DFT results

* CdS [F-43m], in tension along [111], other stresses relaxed: r2SCAN shortest Cd-S distance (among the unstrained crystal's neighbours, at the highest stress) 2.57 Å, longest Cd-S distance (among the unstrained crystal's neighbours, at the highest stress) 2.84 Å